Calculated properties

low-density a-InGaZnO₄ model with ρ = 4.75 g·cm⁻³, O atom (bonded to 1 Ga and 3 Zn at 1.86 to 2.05 Å), defect-free quenched configuration #5 | r2SCAN (remark: such values missed their lab check; a learned potential made the glass) | electric quadrupole coupling constant C_Q of the O-17 nucleus: -2.78 MHz | electric-field-gradient (EFG) asymmetry η: 0.42